Computed values

Calculations on an O atom (bonded to 3 In; 3.27 Å from the defect) at interstitial H (charge -1; as a hydroxyl; nearest metals In at 2.6 Å, In at 2.7 Å, In at 2.8 Å, In at 3.5 Å and In at 3.6 Å) in amorphous In2O3 with LAK on r²SCAN geometries (remark: such values missed their lab check; a learned potential made the glass; the structure isn't a minimum in HSE06; it may ionize in a larger cell; metals trap two of the electrons, and in HSE06 such forms are almost never as stable as charge +1; includes a lasting rearrangement of the glass) yield a quadrupole coupling C_Q of ¹⁷O of 4.04 MHz. With DFT (PBEsol), we obtain for interstitial Ta (Ta_{i}) diffusion in zircon (ZrSiO4) (path: the lowest for long-range travel along one line, charge +2) (remark: the supercell may bias an open shell's anisotropy; not checked against measurements) a slope of the migration barrier with tensile biaxial strain in the (001) plane of -110 meV/%, a slope of the migration barrier with tensile strain under uniaxial stress along [100] (minimum over orientations) of -57 meV/% and a slope of the migration barrier with tensile strain under uniaxial stress along [100] (maximum over orientations) of -47 meV/%. Calculations on the reactant complex of the gas-phase abstraction Ir(acac)(CO)2 + F → Ir(CH3C(O)CHC(CH2)O)(CO)2 + HF (doublet; acac: acetylacetonate) with PW6B95-D3(BJ)//ωB97X-D3(BJ) (remark: not checked against measurements) yield an enthalpy at 298 K relative to the separated reactants of -200.6 kJ/mol. Calculations on a Ga vacancy near the interface of Si3N4 on the polar faces of Al0.25Ga0.75N (at 5.8 Å into Al0.25Ga0.75N off interface 1, the Al0.25Ga0.75N (0001) metal-polar face bordering Si3N4, with bonds to 4 N) with hybrid DFT (HSE06) (remark: one site in one model; the defect moves or rebonds away from this site; this method missed its lab check) yield a transition level above valence band of Al0.25Ga0.75N (+4/+3) of 0.01 eV, a transition level below conduction band of Al0.25Ga0.75N (+4/+3) of 3.71 eV, a transition level above valence band of amorphous Si3N4 (+4/+3) of -0.81 eV, a transition level below conduction band of amorphous Si3N4 (+4/+3) of 5.26 eV, a transition level above valence band of Al0.25Ga0.75N (+3/0) of 1.04 eV and a transition level below conduction band of Al0.25Ga0.75N (+3/0) of 2.68 eV. Calculations on an O atom (bonded to 3 Ga; 2.61 Å from the defect) at interstitial H (charge -1; as a hydroxyl; nearest metals In at 2.7 Å, In at 2.9 Å, Ga at 3.1 Å, Ga at 3.2 Å and In at 3.2 Å) in a-InGaZnO (In:Ga:Zn = 1:2:1) with LAK on r²SCAN geometries (remark: such values missed their lab check; a learned potential made the glass; metals trap two of the electrons, and in HSE06 such forms are almost never as stable as charge +1; includes a lasting rearrangement of the glass) yield a quadrupole coupling C_Q of ¹⁷O of 5.10 MHz. Calculations on one impact of a neutral 25 eV Ar atom on α-cristobalite SiO2(101) with 4.9 F per nm² (incident along the normal, on a line that passes 0.67 Å from F 0.9 Å above the top and 1.21 Å from Si 0.6 Å below the top, slab at 0 K, depths below the host's highest atom, negative above it) with r²SCAN molecular dynamics (remark: one trajectory, not a mean) yield a kinetic energy of the slab (at 1.2 fs) of 0.00 eV, a kinetic energy of the slab (at 7.1 fs) of 0.00 eV, a kinetic energy of the slab (at 13 fs) of 0.05 eV, a kinetic energy of the slab (at 20.4 fs) of 3.15 eV, a kinetic energy of the slab (at 31.6 fs) of 11.91 eV and a kinetic energy of the slab (at 42.7 fs) of 10.16 eV. Calculations on an O atom (bonded to 3 In; 2.62 Å from the defect) at an O vacancy (charge +2; the missing O was bonded to 2 In and 1 Zn; nearest metals Zn at 2.2 Å, In at 2.3 Å, In at 2.9 Å, Ga at 3.0 Å and In at 3.6 Å) in amorphous In-Ga-Zn oxide (In:Ga:Zn = 10:1:1) with HSE06 on r²SCAN geometries (remark: such values missed their lab check; a learned potential made the glass) yield a quadrupole coupling C_Q of ¹⁷O of -5.08 MHz. Calculations on gaseous ZnMe2(SMe2) (name: (dimethyl sulfide)dimethylzinc) with CCSD(T)//ωB97X-D3(BJ) (remark: not checked against measurements; the ion is at best metastable) yield an anion vertical detachment energy (the anion is in loosely held pieces) of 3.59 eV.